Computed values

gaseous [V(SH)4]2; PBE0-D3(BJ) (remark: a ground state's spin is unsure); shortest center-to-ligand V-S distance 2.230 Å; r_max(V–S), central atom to ligand 2.629 Å; q(V) of the central atom, IAO 0.95 e; Bader charge of the central V atom 1.64 e; r(M···M) between the two central atoms 3.091 Å